Calculated properties

With DFT (PBEsol), we obtain for a 2D slab of HfSSe (+1.6% biaxial strain in its plane) (remark: doubtful) an E_vac − E_VBM of 5.94 eV.
Calculations on In2Na3F5 (space group I4/mmm, no. 139) with DFT (PBEsol) (remark: doubtful) yield an effective mass of electrons of 0.71 m0.